Calculated properties

## CH2-bridged silicon dimer terminated by HO (left) and F (right)
DFT-PBE results
strain and steric energy penalty: 0.05 eV per dimer
ionisation potential: 5.32 eV

## F–Si–CH2–Si(O)–NH2 surface dimer (ε = −1%)
DFT-PBE results
strain and steric energy penalty: 0.99 eV per dimer
ionisation potential: 3.89 eV

## H2N-Si(O)-Si-OH dimer structure
DFT-PBE results
strain and steric energy penalty: 0.80 eV per dimer

## +1.5% strained surface of NC–Si–O–Si(O)–CH3 dimers
DFT-PBE results
strain and steric energy penalty: 0.73 eV per dimer

## Si–O–Si(NH) dimer terminated by HS on the left and NH2 on the right
DFT-PBE results
strain and steric energy penalty: 0.77 eV per dimer

## silicon dimer functionalized with H3CO– (left) and –CH3 (right) at a strain of +1%
DFT-PBE results
strain and steric energy penalty: 0.21 eV per dimer
ionisation potential: 3.60 eV

## Si dimer terminated by H on the left atom and OCH3 on the right at a strain of −1%
DFT-PBE results
strain and steric energy penalty: 0.11 eV per dimer
ionisation potential: 3.90 eV

## +0.5%-strained HO–Si(NH)–O–Si–H dimer structure
DFT-PBE results
strain and steric energy penalty: 0.65 eV per dimer
ionisation potential: 4.29 eV

## Si dimer terminated by H on the left atom and CH3 on the right at a strain of +1%
DFT-PBE results
strain and steric energy penalty: 0.09 eV per dimer
ionisation potential: 4.07 eV

## +1.5%-strained H2N–Si(NH)–O–Si–H dimer structure
DFT-PBE results
strain and steric energy penalty: 0.70 eV per dimer

## H2P–Si(O)–Si–F surface dimer at +0.5% strain
DFT-PBE results
strain and steric energy penalty: 1.11 eV per dimer
ionisation potential: 5.18 eV

## Si–O–Si(O)(O) dimer terminated by H3CO (left) and Br (right) and strained by +1%
DFT-PBE results
strain and steric energy penalty: 0.59 eV per dimer
ionisation potential: 4.59 eV